Simulation summary

monoclinic In<sub>2</sub>Al<sub>2</sub>PSb<sub>2</sub>As (#5) was studied in hybrid DFT (HSE06), where its calculated smallest direct gap equals 1.517 eV. rhombohedral CaMgS<sub>2</sub> (#166) was studied in hybrid DFT (HSE06), where its calculated smallest direct gap equals 4.832 eV.